With DFT (r2SCAN), we obtain for Al1 Lu2 Si2 (space group Immm, #71) a resistivity × MFP, worst axis of 25.3 ×10⁻¹⁶ Ω m².
Calculations on Sc6Ru5Pd (space group Immm) with DFT (r2SCAN) yield a resistivity × MFP, worst axis of 12.2 ×10⁻¹⁶ Ω m².
Calculations on C2 Ga1 S1 V4 (space group P-6m2, #187) with DFT (r2SCAN) yield a resistivity × MFP, worst axis of 40.5 ×10⁻¹⁶ Ω m².
Calculations on Hf1 O1 Zr1 (space group P21/c, #14) with DFT (r2SCAN) yield a resistivity × MFP, worst axis of 38.3 ×10⁻¹⁶ Ω m².
Calculations on Ba3 O9 Pd1 Te2 (space group P-3m1, #164) with DFT (r2SCAN) yield a resistivity × MFP, worst axis of 343 ×10⁻¹⁶ Ω m².
With DFT (r2SCAN), we obtain for Ag1 B2 Rh5 Sc2 (space group P4/mbm, #127) a resistivity × MFP, worst axis of 40.1 ×10⁻¹⁶ Ω m².
Calculations on Ba8 Sr2 Zn1 (space group Immm, #71) with DFT (r2SCAN) yield a resistivity × MFP, worst axis of 146 ×10⁻¹⁶ Ω m² and a charge-current spin polarization Pj of -30 %.
Calculations on Ni5 Zn3 (space group Cmmm, #65) with DFT (r2SCAN) yield a resistivity × MFP, worst axis of 13.1 ×10⁻¹⁶ Ω m² and a charge-current spin polarization Pj of 36 %.
Calculations on Ti8C4O3 (space group C2/m) with DFT (r2SCAN) yield a resistivity × MFP, worst axis of 23.6 ×10⁻¹⁶ Ω m².
With DFT (r2SCAN), we obtain for Au1 Cu1 Y1 (space group Cmcm, #63) a resistivity × MFP, worst axis of 22.2 ×10⁻¹⁶ Ω m².
With DFT (r2SCAN), we obtain for Mg8PtAu2 (space group C2/m) a resistivity × MFP, worst axis of 15.7 ×10⁻¹⁶ Ω m².
With DFT (r2SCAN), we obtain for B1 Cr1 Fe1 (space group Fmmm, #69) a resistivity × MFP, worst axis of 50.6 ×10⁻¹⁶ Ω m².
Calculations on Mo6 Te8 Y1 (space group R-3, #148) with r²SCAN+rVV10 yield a resistivity × MFP, worst axis of 68.0 ×10⁻¹⁶ Ω m².
Calculations on Ru6 V5 Zn1 (space group Immm, #71) with DFT (r2SCAN) yield a resistivity × MFP, worst axis of 14.7 ×10⁻¹⁶ Ω m² and a charge-current spin polarization Pj of 27 %.
Calculations on Co3 Ni2 (space group P4/mmm, #123) with DFT (r2SCAN) yield a resistivity × MFP, worst axis of 11.4 ×10⁻¹⁶ Ω m² and a charge-current spin polarization Pj of 61 %.
With DFT (r2SCAN), we obtain for Al1 La1 Zn3 (space group Cmme, #67) a resistivity × MFP, worst axis of 16.0 ×10⁻¹⁶ Ω m².
With DFT (r2SCAN), we obtain for Cr1 Pd2 Se2 (space group Ibam, #72) a resistivity × MFP, worst axis of 62.1 ×10⁻¹⁶ Ω m².
Calculations on Hf1 In1 Ir1 (space group P-62m, #189) with DFT (r2SCAN) yield a resistivity × MFP, worst axis of 48.9 ×10⁻¹⁶ Ω m² and a charge-current spin polarization Pj of 13 %.
Calculations on Co8 Pt1 Zr3 (space group R3m, #160) with DFT (r2SCAN) yield a resistivity × MFP, worst axis of 26.2 ×10⁻¹⁶ Ω m² and a charge-current spin polarization Pj of 69 %.
Calculations on Au2 Ba3 Ga4 (space group C2/m, #12) with DFT (r2SCAN) yield a resistivity × MFP, worst axis of 73.6 ×10⁻¹⁶ Ω m².
With r²SCAN+rVV10, we obtain for Hf4 Sn1 Te5 (space group C2/m, #12) a resistivity × MFP, worst axis of 63.1 ×10⁻¹⁶ Ω m².
Calculations on Mo1 Ni4 Rh1 (space group C2/m, #12) with DFT (r2SCAN) yield a resistivity × MFP, worst axis of 11.4 ×10⁻¹⁶ Ω m² and a charge-current spin polarization Pj of 6 %.
With DFT (r2SCAN), we obtain for Al2 Ce5 Ru3 (space group R3, #146) a resistivity × MFP, worst axis of 50.2 ×10⁻¹⁶ Ω m² and a charge-current spin polarization Pj of -34 %.
Calculations on ordered Hf0.5Ti0.5Pd2 (space group C2/m, #12) with DFT (r2SCAN) yield a resistivity × MFP, worst axis of 19.2 ×10⁻¹⁶ Ω m².
With DFT (r2SCAN), we obtain for Au3 Ga2 Mg3 (space group C2/m, #12) a resistivity × MFP, worst axis of 11.4 ×10⁻¹⁶ Ω m².
With DFT (r2SCAN), we obtain for Co1 Ga1 Ir1 Y2 (space group Imm2, #44) a resistivity × MFP, worst axis of 32.7 ×10⁻¹⁶ Ω m² and a charge-current spin polarization Pj of 48 %.
With DFT (r2SCAN), we obtain for Cr2 Pt1 Rh6 (space group C2/m, #12) a resistivity × MFP, worst axis of 14.9 ×10⁻¹⁶ Ω m².
With DFT (r2SCAN), we obtain for Ga1 Ge1 Y1 (space group P3m1, #156) a resistivity × MFP, worst axis of 66.1 ×10⁻¹⁶ Ω m².
With DFT (r2SCAN), we obtain for Al1 Au4 Sn3 Sr2 (space group P-4m2, #115) a resistivity × MFP, worst axis of 18.5 ×10⁻¹⁶ Ω m².
With DFT (r2SCAN), we obtain for Hf2 Ni2 Sn1 (space group P4/mbm, #127) a resistivity × MFP, worst axis of 39.2 ×10⁻¹⁶ Ω m².
Calculations on Cs1 Cu4 Se3 (space group P4/mmm, #123) with DFT (r2SCAN) yield a resistivity × MFP, worst axis of 131 ×10⁻¹⁶ Ω m².
With DFT (r2SCAN), we obtain for Al1 Ca2 Sn1 (space group P21/m, #11) a resistivity × MFP, worst axis of 70.8 ×10⁻¹⁶ Ω m².